Computed values

Crystal  Space group  lab value  Method  Result
hexagonal AlGd₂Ru₃  P6₃/mmc  -  r²SCAN  crystallographic density D_x 9.80 g/cm3; ΔE vs. competing phases -19 meV per atom; atomization energy per atom 5.52 eV atom⁻¹; electronic density of states at the Fermi level N(E_F) 0.60 per eV per atom
Mg2HgZnS4  Pmn21  -  r²SCAN  crystallographic density D_x 4.06 g/cm3; ΔE vs. competing phases 27 meV per atom; atomization energy per atom 3.26 eV atom⁻¹
cubic Ce₃Sn  Pm-3m  -  r²SCAN  crystallographic density D_x 7.73 g/cm3; ΔE vs. competing phases -22 meV per atom; atomization energy per atom 4.32 eV atom⁻¹; electronic density of states at the Fermi level N(E_F) 1.44 per eV per atom
tetragonal PPd₅Zn  P4/mmm  -  r²SCAN  crystallographic density D_x 10.13 g/cm3; ΔE vs. competing phases -13 meV per atom; atomization energy per atom 4.13 eV atom⁻¹; electronic density of states at the Fermi level N(E_F) 0.30 per eV per atom
perovskite calcium ferrate(IV)  Pnma  -  r²SCAN  crystallographic density D_x 4.54 g/cm3; ΔE vs. competing phases -27 meV per atom; atomization energy per atom 5.33 eV atom⁻¹; electronic density of states at the Fermi level N(E_F) 0.18 per eV per atom
cubic InLi₂Pt  F-43m  -  GGA-PBEsol  crystallographic density D_x 8.63 g/cm3; ΔE vs. competing phases -43 meV per atom; electronic density of states at the Fermi level N(E_F) 0.35 per eV per atom
orthorhombic F₂Hg₃  Fdd2  -  r2SCAN+D4  crystallographic density D_x 10.48 g/cm3; ΔE vs. competing phases 52 meV per atom
BiScS3  Pnma  -  r2SCAN+rVV10  crystallographic density D_x 5.01 g/cm3; ΔE vs. competing phases 8 meV per atom; atomization energy per atom 4.52 eV atom⁻¹
NiSb2  Pnnm  density = 8.01 g/cm³ (marcasite, 298 K)  r²SCAN  crystallographic density D_x 7.92 g/cm3; ΔE vs. competing phases -22 meV per atom; atomization energy per atom 3.44 eV atom⁻¹; electronic density of states at the Fermi level N(E_F) 0.42 per eV per atom
SnSiTe3  P-31m  -  r2SCAN+rVV10  crystallographic density D_x 5.59 g/cm3; ΔE vs. competing phases -25 meV per atom; atomization energy per atom 3.35 eV atom⁻¹; electronic density of states at the Fermi level N(E_F) 0.40 per eV per atom
tetragonal SeTeZn₂  P-4m2  -  r²SCAN  crystallographic density D_x 5.47 g/cm3; ΔE vs. competing phases 25 meV per atom; atomization energy per atom 2.62 eV atom⁻¹
langasite-type Ba₃Fe₃O₁₄SbSi₂  -  -  r2SCAN+U  crystallographic density D_x 4.88 g/cm3; ΔE vs. competing phases -16 meV per atom
rhombohedral AgCs₂Zn₂  R-3m  -  r2SCAN+rVV10  crystallographic density D_x 4.15 g/cm3; ΔE vs. competing phases 54 meV per atom; atomization energy per atom 1.59 eV atom⁻¹; electronic density of states at the Fermi level N(E_F) 0.64 per eV per atom
rhombohedral bismuth ferrite  R3c  density = 8.33 g/cm³ (rhombohedral R3c, powder, X-ray density, XRD Rietveld)  r²SCAN  crystallographic density D_x 8.34 g/cm3; ΔE vs. competing phases 8 meV per atom; atomization energy per atom 4.57 eV atom⁻¹
tetragonal O₄SbY  P4/nbm  -  r²SCAN  crystallographic density D_x 6.11 g/cm3; atomization energy per atom 5.55 eV atom⁻¹
orthorhombic ClHNPr  Pnma  -  rev-vdW-DF2  crystallographic density D_x 5.04 g/cm3; ΔE vs. competing phases 23 meV per atom